Within PET-MAD-S 1.6 (machine-learned potential), Zr$_{3}$Rh$_{2}$AuAl$_{3}$ intermetallic (P$\bar{6}$2m, #189) is found to have a shear modulus (Hill average) of 61.80 GPa, a Young's modulus (Hill average) of 162.2 GPa, an elastic constant C11 of 232.8 GPa, an elastic constant C12 of 85.23 GPa, an elastic constant C13 of 126.6 GPa and an elastic constant C33 of 162.8 GPa.

A (001) slab of trinickel aluminide (Ni$_{3}$Al) (Pmmn, #59) (8.6 Å film) was studied in r2SCAN, where its mean distance to the nearest neighbour equals 2.407 Å, its distance between the film's outermost nuclei equals 6.894 Å and its shortest distance between two atoms equals 2.363 Å.

CrAl intermetallic (Imma, #74) was studied in PBEsol, where its lattice constant a equals 3.029 Å, its lattice constant b equals 4.165 Å, its lattice constant c equals 8.151 Å, its density equals 5.102 g/cm³, its mean distance to the nearest neighbour equals 2.418 Å and its shortest distance between two atoms equals 2.246 Å.

Within HSEsol, ordered PbS$_{0.4}$Se$_{0.6}$ (Immm, #71) (remark: doubtful) is found to have a hole mass (harmonic mean over directions) of 0.132 m_e.

Within SCAN+rVV10, substitutional N on the C site (N$_\text{C}$) (site 2 of 4) in niobium tungsten carbide (Nb$_{2}$W$_{5}$C$_{7}$) (P$\bar{6}$m2, #187) (3.57% N) is found to have a density of states within about 0.4 eV of the Fermi level of 0.308 states/eV per atom.

Within mBEEF, substitutional Sn on the In site (Sn$_\text{In}$) in ZrIr$_{2}$In intermetallic (I4/mmm, #139) (1 in 8) (remark: doubtful: it includes the strain energy of another functional's geometry) is found to have a substitution energy of -0.20 eV.

Within LDA, substitutional Sc on the Fe site (Sc$_\text{Fe}$) in α-iron disilicide (25% Sc) is found to have a density of states within about 0.4 eV of the Fermi level of 0.717 states/eV per atom, a spin polarisation near the Fermi level of 15.56 %, a net spin moment of the cell of 3.017 μB and a largest spin moment on one atom of 0.847 μB.

Within r2SCAN, a (001) slab of gadolinium orthoniobate (GdNbO$_{4}$) (P2/c, #13) (10.6 Å film) is found to have an ionization energy of 7.37 eV.

Within MGGAC, a (110) slab of magnesium palladium antimonide (MgPd$_{2}$Sb) (Fm$\bar{3}$m, #225) (4.6 Å film) is found to have a work function of 4.17 eV.

Within r2SCAN, a (0001) slab of TiW$_{3}$ intermetallic (R$\bar{3}$m, #166) (5.5 Å film) is found to have a density of states within about 0.2 eV of the Fermi level of 1.087 states/eV per atom.

Within PBEsol, a neutral Zn vacancy (site 4 of 6) in MgZn6S7 (R3m) (42-atom cell, from the pure elements) (remark: doubtful) is found to have a formation energy of 4.21 eV.

Within TPSS, a nanosheet of Mg$_{2}$Al$_{2}$S$_{2}$Se$_{3}$ is found to have a calculated widest gap near the Fermi level of 1.845 eV and a calculated gap between filled and empty levels of 1.845 eV.

A neutral vacant Cu site (Va$_\text{Cu}$) in potassium copper telluride (KCuTe) (P$\bar{6}$m2, #187) (24-atom cell, from the pure elements) was studied in PBEsol, where its formation energy equals -0.04 eV.

MgTaZnSn intermetallic (P$\bar{1}$, #2) was studied in HSE06, where its calculated band gap equals 0.00 eV.

A neutral Y vacancy (next to 3 S and 3 Se) in Y8PSe4S3 (R-3m) (32-atom cell, from the pure elements) was studied in HSE06 (remark: doubtful: it includes the strain energy of another functional's geometry), where its formation energy equals 1.05 eV.

Within PBEsol, an ordered Cd$_{0.5}$Hg$_{0.5}$Te(100) slab (Pnma, #62) (11.6 Å film) is found to have a mean distance to the nearest neighbour of 2.743 Å, a distance between the film's outermost nuclei of 10.20 Å and a shortest distance between two atoms of 2.703 Å.

Ni3CuAl6 (P3m1) was studied in r2SCAN, where its formation energy equals -0.56 eV per atom.

Within HSE06, the (010) surface of AgInSTe (Cc) (8.6 Å film) is found to have a calculated smallest direct gap of 2.091 eV.

A (11$\bar{2}$0) slab of SrAuAg$_{2}$ intermetallic (R3m, #160) (9.3 Å film) was studied in PBEsol, where its surface energy equals 0.83 J/m².

Within r2SCAN, substitutional Mo on the W site (Mo$_\text{W}$) (site 2 of 2) in tantalum tungsten carbide (Ta$_{2}$W$_{3}$C$_{5}$) (Cm, #8) (1 in 9) is found to have a substitution energy of 0.00 eV.

Within HSEsol, a (101) slab of Sc$_{3}$Zn$_{2}$In intermetallic (P4/mmm, #123) (9.5 Å film) (remark: doubtful: it includes the strain energy of another functional's geometry) is found to have a surface energy of 1.56 J/m².

Substitutional Pb on the Ge site (Pb$_\text{Ge}$) in α-cristobalite germanium oxide (1 in 8) was studied in optB88-vdW (remark: doubtful: it includes the strain energy of another functional's geometry), where its substitution energy equals 3.24 eV.

cubic DyNi4Cd (F-43m, #216) was studied in PBEsol (remark: not the ground state), where its lattice constant a equals 6.906 Å.

The (110) surface of Pb2Sn4S3Se3 (P2/m) (10.8 Å film) was studied in LDA, where its ionization energy equals 4.86 eV.

Within r2SCAN, ordered CoPTe$_{0.75}$Se$_{0.25}$ (Pc, #7) is found to have a bulk modulus of 123 GPa.

Substitutional Cd on the Ag site (Cd$_\text{Ag}$) in BaMg$_{2}$AgZn intermetallic (I4mm, #107) (1 in 9) was studied in PBEsol, where its density of states within about 0.4 eV of the Fermi level equals 0.675 states/eV per atom.

Within PBEsol, an ordered In$_{0.8}$Ga$_{0.2}$P$_{0.8}$Sb$_{0.2}$(010) slab (Imm2, #44) (6.3 Å film) (remark: doubtful) is found to have a work function of 4.64 eV.

Within HISS+SOC, the (001) surface of AgS2 (Pa-3) (15.3 Å film) is found to have a density of states within about 0.2 eV of the Fermi level of 0.390 states/eV per atom.

ordered MoAs$_{0.25}$P$_{1.75}$ (P1, #1) was studied in PBEsol, where its calculated band gap equals 0.00 eV.

Within LDA, a neutral interstitial H atom (H$_\text{i}$) in platinum silver silicide (Pt$_{5}$AgSi) (P4/mmm, #123) (28-atom cell, from the pure elements) (remark: doubtful: it includes the strain energy of another functional's geometry) is found to have a formation energy of -0.51 eV.

Within HISS, ZnO (R3m) is found to have a calculated smallest direct gap of 3.375 eV. Measurements on ZnO (wurtzite, P63mc) find a band gap of 3.37 eV (bulk).

Within PBEsol, a neutral vacant Cu site (Va$_\text{Cu}$) (site 4 of 4) in ordered Hf$_{0.5}$Zr$_{0.5}$Cu$_{3}$ (Pmm2, #25) (32-atom cell, from the pure elements) is found to have a formation energy of 0.98 eV.